Calculated properties

NaAgCuF<sub>5</sub> in P-1, No. 2 by r2SCAN+U → energy above hull 35 meV/atom, density 4.55 g/cm³
LaCoC in P21/c by r2SCAN → electrons per atom (filled shells, C 2p) 3.2, band centre from the Fermi level (filled shells, C 2p) -4.03 eV
Ba6AgN3 in P21/m by r2SCAN+rVV10 → mean Bader basin volume (Ag) 43.5 Å³, mean Bader basin volume (Ba) 35.6 Å³, mean Bader basin volume (N) 20.5 Å³
C12H8CdN8 in C2/c by r2SCAN+rVV10 → bulk over shear modulus 2.31, longitudinal sound speed 3.57 km/s, transverse sound speed 1.87 km/s, mean sound speed 2.09 km/s, Debye temperature 285 K, minimum lattice thermal conductivity 0.85 W/(m K)
K<sub>2</sub>Br<sub>3</sub>F<sub>6</sub> in C2/c, No. 15 by r2SCAN → formation energy -1.57 eV/atom
Li<sub>2</sub>AcPuSe<sub>4</sub> in P2/m, No. 10 by r2SCAN+rVV10 → hole mass (along b) 4.8 m_e, hole mass (along [101]) 10 m_e
K<sub>2</sub>ZnSnTe<sub>4</sub> in I-42m, No. 121 by r2SCAN+rVV10 shifted to the HSE06 gap → computed onset above band gap 0.86 eV, onset of direct absorption at 10 per μm 2.36 eV, direct absorption at 589 nm 0.61 per μm, efficiency of an ideal solar cell 0.5 μm thick by direct absorption 11.1 %
CaEuCl<sub>4</sub> in Cmmm, No. 65 by r2SCAN+rVV10 → electron effective mass 0.83 m_e
MnRu<sub>6</sub>Al<sub>5</sub> in Cmmm, No. 65 by r2SCAN → formation energy -0.64 eV/atom
Ba3Ag2In in Cmmm by r2SCAN → wavelength (dip in reflectance) 570 nm, reflectance (dip in reflectance) 35 %
Rb<sub>3</sub>BaMn<sub>2</sub>F<sub>9</sub> in P-3m1, No. 164 by r2SCAN+U → formation energy -3.20 eV/atom
Ta<sub>2</sub>NiSe<sub>6</sub> in C2/m, No. 12 by r2SCAN+rVV10 → mean Bader basin volume (Ni) 13.3 Å³, mean Bader basin volume (Ta) 13.1 Å³, mean Bader basin volume (Se) 26.2 Å³